Formula	Space group	System	Functional	Remark	Result	expt.
Cd6ZnS7	R3m	-	AM05	doubtful: it includes the strain energy of another functional's geometry	E_f -0.6 eV/atom	-
ZnGa2Se3Te	P1	-	r2SCAN	-	volume 26 A^3/atom	-
Al5Ga	Cmmm	-	PBEsol	-	lowest zone-center optical phonon frequency (negative if imaginary) 91.69 cm^-1	-
Ag₂SnPbBr₆	Cm	under biaxial strain of -1% in the (001) plane	r2SCAN	-	volume 36 A^3/atom	-
Ge₂STe	Cm	under biaxial strain of +1% in the (001) plane	PBEsol	-	lowest zone-center optical phonon frequency (negative if imaginary) 55.55 cm^-1; lattice thermal conductivity at 300 K, averaged over x, y and z 1.380 W/m-K; directionally averaged lattice thermal conductivity at 300 K without isotope scattering 1.389 W/m-K	-
BaSrZnGe	R3m	-	r2SCAN	-	density of states within about 0.2 eV of the Fermi energy 0.400 states/eV per atom; mean magnitude of the group velocity on the Fermi surface 2.623 10⁵ m/s	-
InCdF₃	Pm3̄m	-	PET-MAD-S 1.6 (machine-learned potential)	-	polycrystalline longitudinal elastic wave velocity v_l 4.182 km s⁻¹; transverse elastic wave velocity in the polycrystal 1.874 km s⁻¹; Θ_D (elastic) 244.6 K	-
NaAcPb2S4	I4/mmm	-	PBEsol	-	harmonic mean of the directional hole effective masses 0.134 m0; Voigt–Reuss–Hill shear modulus 27.58 GPa; Young's modulus E in the Hill approximation 70.77 GPa; C11 138.9 GPa; C12 19.17 GPa; C13 18.05 GPa	-
BaSrTe₂	P4/mmm	at a pressure of 2 GPa	MVS	-	theoretical lowest direct bandgap 2.220 eV	-
ZnCN₂	R3̄m	-	SCAN+rVV10	-	conduction-band effective mass 0.67 m0	-
Mn₃W₃Si₂	R32	-	HSE06	-	density of states within about 0.4 eV of the Fermi energy 0.464 states/eV per atom; Voigt–Reuss–Hill shear modulus 144.0 GPa; Young's modulus E in the Hill approximation 370.5 GPa; maximum phonon frequency at Γ (simulation cell) 363.3 cm^-1; Poisson's ratio ν_H in the Hill approximation 0.287; polycrystalline longitudinal elastic wave velocity v_l 6.174 km s⁻¹	-
Mg₃Y₃PtSi₂	P6̄2m	-	GAM	-	volume 21 A^3/atom	-
CuAgGa₄As₂Te₄	C222	-	HSE06	-	E_f -0.4 eV/atom	-
Fe₃Co₄Ge	P4/mmm	at a pressure of 2 GPa	HSE06	-	total magnetic moment per atom 2.0 μB/atom	-
GaCl3	P-1	at 3 GPa	DD-r2SCANH+SOC	-	theoretical bandgap 6.7 eV	-
AlSc₂Ga₂N₅	R3̄m	-	HSE06	-	theoretical lowest direct bandgap 2.701 eV	-
RbLiCdF₆	P312	-	vdW-DF-C09	-	C33 35.10 GPa; C44 14.67 GPa; Poisson's ratio ν_H in the Hill approximation 0.400; polycrystalline longitudinal elastic wave velocity v_l 3.277 km s⁻¹; transverse elastic wave velocity in the polycrystal 1.341 km s⁻¹; Θ_D (elastic) 176.6 K	-
CdLaSn	P6₃/mmc	-	HSE06	without LO-TO splitting	highest phonon wavenumber at q = 0 (without LO–TO splitting) 162 cm^-1	-
In2AlP2As	Cm	-	r2SCAN	-	calculated density 4.405 g/cm³; mean nearest-neighbour distance 2.465 Å; a 21.39 Å; b 4.122 Å; c lattice constant 7.137 Å; angle between the a and c axes of the conventional cell 109.4 degrees	-
Ag₃ZnAl₆	P3̄m1	-	optB86b-vdW	doubtful	density of states within about 0.2 eV of the Fermi energy 0.312 states/eV per atom	-
BaZrF6	Cmme	-	PBEsol	without LO-TO splitting	highest phonon wavenumber at q = 0 (without LO–TO splitting) 549 cm^-1	-
Mg3HgS4	P-43m	+2% biaxial strain in the (110) plane	PBEsol+D4	-	static k value 9	-
A15 V₃Ir	Pm3̄n	sheared by +0.75% between the [001] and [110] axes	LAK	-	theoretical bandgap 0.0 eV	unstrained V3Ir (A15, Pm-3n): band gap 0 eV (a metal, no gap)
Co8N	Fm-3m	+4.5% shear strain between [001] and [110]	PBEsol+DMFT	-	theoretical bandgap 0.0 eV	-
RbCl₂F	P4/mmm	ε_[100] = -0.5%, uniaxial	B3LYP	-	theoretical lowest direct bandgap 4.233 eV; total energy per atom referenced to zero strain 0.056 meV/atom; uniaxial normal stress (compression negative) -0.123 GPa	-
MnNiSe2	P-4m2	-	r2SCAN+rVV10	doubtful: it relaxed to a cell whose proportions differ from the given one's by over 8%; without LO-TO splitting	highest phonon wavenumber at q = 0 (without LO–TO splitting) 263 cm^-1	-
Mo₂IrNi	Pmmm	-	LDA	doubtful: it includes the strain energy of another functional's geometry	E_f -0.2 eV/atom	-
GeO	P2₁3	-	HSE06	-	theoretical bandgap 3.6 eV	-
In₂Au₄PBi	I4/mmm	-	AM05	doubtful: it includes the strain energy of another functional's geometry	E_f 0.0 eV/atom	-
AuSi	Pnma	using the AuAl cell parameters	PBEsol	-	lowest zone-center optical phonon frequency (negative if imaginary) 32.25 cm^-1	-
chalcopyrite ZnGeAs₂	-	under biaxial strain of +1.2% in the (110) plane	r2SCAN	-	total energy per atom referenced to zero strain 3.028 meV/atom; average in-plane normal stress (+ tensile, − compressive) 1.768 GPa	-
TaTi₂Mo₅	I4/mmm	-	r2SCAN	-	E_f -0.1 eV/atom	-